compound & space group & functional & result \\
\hline
ScZr5C6 & C2/m & r2SCAN & absorptive part of the interband relative permittivity at 3 eV 8.9; absorptive part of the interband relative permittivity at 5 eV 8.2 \\
Ba$_3$CrPu$_2$O$_9$ & P3m1 & r2SCAN+U & Cr magnetic moment -2.43 μ_B \\
Sr$_2$BiAlO$_6$ & P2$_1$/c & r2SCAN & electron DOS effective mass 0.51 mₑ; conduction band effective density of states N$_c$ at 300 K 9.1e+18 cm⁻³; gap to the next-higher conduction band 1.54 eV; hole effective mass m$_h$* 1.8 mₑ; density-of-states mass m$_d$* for holes 4.9 mₑ; effective density of states at the valence band edge at 300 K 2.7e+20 cm⁻³ \\
HgBr$_2$·H$_2$O & Cmc2$_1$ & r2SCAN+rVV10 shifted to the HSE06 gap & refractive index at 589 nm for light polarized along a 2.17; n$_b$(589 nm) 1.66; refractive index n$_c$ at 589 nm 1.67 \\
HfRh2P2 & P-3m1 & r2SCAN & enthalpy of formation -1.06 eV atom⁻¹ \\
Ag$_6$InGa & R$\bar{3}$ & r2SCAN & Ag–Ga nearest-neighbor distance 2.74 Å; Ag–In nearest-neighbor distance 2.85 Å \\
ZrTi$_2$ & Cmcm & r2SCAN & 450 nm reflectance 59 %; 550 nm reflectance 60 %; 633 nm reflectance 62 %; 650 nm reflectance 62 % \\
La$_2$TiPd$_9$ & P4/mmm & r2SCAN & distance between nearest palladium atoms 2.72 Å; Ti–Pd nearest-neighbor distance 2.72 Å; La–Pd nearest-neighbor distance 2.91 Å \\
AlAsSe$_4$ & C2/c & r2SCAN+rVV10 & electron effective mass m* 0.73 mₑ \\
Ta$_3$V$_3$Ir$_2$ & R32 & r2SCAN & bulk modulus 255 GPa \\
Heusler TmPd₂In & - & r2SCAN & Tm 5d partial density of states at the Fermi level per eV per Tm atom 0.55; Pd 4d partial density of states at the Fermi level per eV per Pd atom 0.22; In 5s partial density of states at the Fermi level per eV per In atom 0.047; In 5p partial density of states at the Fermi level per eV per In atom 0.56 \\
Cu$_2$BeGeTe$_4$ & I$\bar{4}$ & r2SCAN+rVV10 & elastic shear modulus 31.3 GPa; tensile modulus 79.9 GPa; Poisson's ratio 0.28; D$_{calc}$ 5.92 g/cm^3; inverse volume compressibility 59.7 GPa; universal anisotropy index A^U 0.61 \\